r²SCAN gives HfCu6Al (Pmm2) an elastic constant C44 of 6.0 GPa, an elastic constant C55 of 57.0 GPa and an elastic constant C66 of 20.1 GPa.

r2SCAN+rVV10 predicts that TlAuH2Cl8 (P-1) has an elastic constant C45 of -2.2 GPa, an elastic constant C46 of 0.1 GPa and an elastic constant C56 of -1.6 GPa.

r2SCAN+rVV10 gives AgAu2F8 (P-1) an elastic constant C24 of -1.9 GPa, an elastic constant C25 of 4.8 GPa, an elastic constant C26 of 0.1 GPa, an elastic constant C34 of -8.9 GPa, an elastic constant C35 of 1.9 GPa and an elastic constant C36 of 2.4 GPa.

r²SCAN gives NbWB2 (Amm2) an elastic constant C11 of 572 GPa, an elastic constant C12 of 191 GPa, an elastic constant C13 of 194 GPa, an elastic constant C22 of 533 GPa, an elastic constant C23 of 206 GPa and an elastic constant C33 of 546 GPa.

r²SCAN gives Mn3Pt4Cu (Pmmm) an elastic constant C44 of 116 GPa, an elastic constant C55 of 114 GPa and an elastic constant C66 of 112 GPa.

r²SCAN gives Yb2WO6 (P2/c) an elastic constant C11 of 263 GPa, an elastic constant C12 of 104 GPa, an elastic constant C13 of 122 GPa, an elastic constant C22 of 320 GPa, an elastic constant C23 of 113 GPa and an elastic constant C33 of 279 GPa.

r2SCAN+rVV10 predicts that CdGa2Te2Se2 (C2) has an elastic constant C46 of 0.5 GPa.

r2SCAN+rVV10 gives C12H13N3O4 (Cc) an elastic constant C44 of 9.3 GPa, an elastic constant C55 of 1.3 GPa, an elastic constant C66 of 3.4 GPa, an elastic constant C15 of 0.9 GPa, an elastic constant C25 of -0.3 GPa and an elastic constant C35 of 0.5 GPa.